Q: What does r2SCAN-L give for W incorporated on the Sc sublattice (W_Sc) in rhombohedral Sc2NO [R-3m] (1/26 substitution)?
A: The electronic density of states near the Fermi level (within about 0.4 eV) is 0.269 states/eV per atom.

Task: estimate the HSE06 result for Cu incorporated on the Pt sublattice (Cu_Pt) (site 2 of 3) in tetragonal Sr2Pt4Zn3Al [P-4m2] (Cu doping level: 12.5%).
Answer: electronic density of states near the Fermi level (within about 0.4 eV) 0.329 states/eV per atom

Q: What does GGA-PBEsol give for neutral Al on the Ag site (Al_Ag) (14-fold site) in monoclinic Ag3Zn3Al2 [C2/m] (calculated in a cell of 32 atoms)?
A: The electronic density of states near the Fermi level (within about 0.4 eV) is 0.237 states/eV per atom.

Task: estimate the mBEEF result for beta-Nb2C [P-31m].
Answer: electronic density of states near the Fermi level (within about 0.4 eV) 0.454 states/eV per atom

Task: estimate the HSE06 result for Cd incorporated on the Pd sublattice (Cd_Pd) (next to 2 Pd and 8 Ti) in tetragonal Ti3Pd5 [P4/mmm] (1/20 substitution).
Answer: electronic density of states near the Fermi level (within about 0.4 eV) 0.465 states/eV per atom

Q: What does GGA-PBEsol give for tetragonal CaRuRhC2 [I-4m2]?
A: The electronic density of states near the Fermi level (within about 0.4 eV) is 0.347 states/eV per atom.

Q: What does BLYP give for orthorhombic Ta4Mo3Ir [Pmmm]?
A: The electronic density of states near the Fermi level (within about 0.4 eV) is 0.545 states/eV per atom.

Task: estimate the SOGGA result for a neutral N interstitial in CaLa4Te5 [I4/m] (30-atom cell).
Answer: electronic density of states near the Fermi level (within about 0.4 eV) 0.524 states/eV per atom